Simulation summary

1. bcc In(001) slab, thickness t = 11.2 Å: r²SCAN+D4 (remark: doubtful: the k-mesh, or the interpolation on it, may be too coarse) D(E) averaged from about 0.2 eV below to about 0.2 eV above E_F 0.473 states/eV per atom
2. orthorhombic ordered Zr0.25Ti0.75O2 (C222, no. 21): MACE-MPA-0 (machine-learned potential) mixing enthalpy with respect to I41/amd TiO2 and I41/amd ZrO2 18.27 meV per atom